1. WZ GaAs, -1.5% biaxial strain in the (11-20) plane: PET-OMAD-S (machine-learned potential) strain energy per atom 4.126 meV atom⁻¹, average in-plane normal stress (+ tensile, − compressive) -1.972 GPa
2. NaScS2 (R-3m), +3% uniaxial strain along [11-20], other dimensions held: DFT-PBEsol strain energy per atom 5.959 meV atom⁻¹, uniaxial stress (tension positive) 3.365 GPa
3. V-Pd-Ag-Au compound V<sub>4</sub>Pd<sub>4</sub>AgAu<sub>3</sub> (C2), +1% biaxial strain in the (001) plane: DFT (r2SCAN) (remark: doubtful) strain energy per atom 1.008 meV atom⁻¹, average in-plane normal stress (+ tensile, − compressive) 0.939 GPa
4. Cr3Si-type PtMo<sub>3</sub>, +2% biaxial strain in the (001) plane: MACE-MPA-0 (machine-learned potential) strain energy per atom 17.34 meV atom⁻¹, average in-plane normal stress (+ tensile, − compressive) 8.524 GPa
5. Hg<sub>3</sub>Be<sub>2</sub>S<sub>5</sub> (mercury beryllium sulfide) (R3m), -1% uniaxial strain along [0001]: PET-OMat-S (machine-learned potential) strain energy per atom 0.782 meV atom⁻¹, uniaxial stress (tension positive) -1.120 GPa
6. SnHgCuAgTe<sub>4</sub> (I-4), +1.5% uniaxial strain along [100]: DFT (r2SCAN) strain energy per atom 0.607 meV atom⁻¹, uniaxial stress (tension positive) 0.435 GPa
7. AgIn3As2Te2 (P-4m2), +2.25% shear strain between [001] and [100]: DFT (LDA) strain energy per atom 1.195 meV atom⁻¹, stress in shear 0.578 GPa
8. Ba-Rh-Zn compound Ba<sub>2</sub>Rh<sub>2</sub>Zn (R-3m), +1.6% biaxial strain in the (10-10) plane: DFT-PBEsol strain energy per atom 2.104 meV atom⁻¹, average in-plane normal stress (+ tensile, − compressive) 0.769 GPa
9. Pb3Sn2Se5 (I4/mmm), -0.5% biaxial strain in the (001) plane: MACE-MPA-0 (machine-learned potential) strain energy per atom 0.521 meV atom⁻¹, average in-plane normal stress (+ tensile, − compressive) -0.581 GPa
10. CuSn<sub>2</sub>As<sub>3</sub> (copper tin arsenide) (Cc), +1.5% shear strain between [100] and [010]: SOGGA11 strain energy per atom 0.457 meV atom⁻¹, stress in shear 0.379 GPa
11. Pb2CdSnTe4 (Cccm), -0.8% uniaxial strain along [100]: PET-OMat-S (machine-learned potential) strain energy per atom 0.261 meV atom⁻¹, uniaxial stress (tension positive) -0.326 GPa
12. alpha-AgGaO2 (R-3m), +1.6% uniaxial strain along [0001]: WC strain energy per atom 3.663 meV atom⁻¹, uniaxial stress (tension positive) 6.035 GPa